First-principles data

- Ge hopping along Si³⁺-O-Ge(for Si⁴⁺) at a Si(110)/SiO2 interface, model A (across 1: Si-O-Si 125°) at -1.0% strain: PET-MAD (a learned potential) formation energy relative to the atom in crystalline Si 3.82 eV, energy change in the hop 1.19 eV